Simulation summary

an isolated pair of neutral Li and Lu atoms, lowest electronic state found, positive if the Lu end is positive by scalar-relativistic r2SCAN → dipole moment at a separation of 0.4 Å 0.56 D, dipole moment at a separation of 0.45 Å 0.80 D, dipole moment at a separation of 0.5 Å 1.05 D, dipole moment at a separation of 0.6 Å 1.61 D, dipole moment at a separation of 0.7 Å 2.09 D, dipole moment at a separation of 0.8 Å 2.34 D
gaseous Ru(cyclo[CH2CHCHCHCHCH])(PhEt), PhEt: ethylbenzene by ωB97X-D3(BJ) → electric dipole moment 1.74 D
gaseous WI by PBE0-D3(BJ) → molecular dipole moment 3.27 D, HOMO eigenvalue -5.92 eV, calculated ΔE_HOMO-LUMO 3.07 eV, zero-point energy (ZPE) 1.2 kJ/mol, standard entropy S° at 298 K 285 J/(mol K), harmonic frequency of the strongest IR band 201 cm^-1
gaseous Hdmpd, name: 2,4-dimethyl-1,3-pentadiene by ωB97M-V without VV10//ωB97X-D3(BJ) → electric dipole moment 0.52 D, mean static electronic polarizability ⟨α⟩ 13.6 Å^3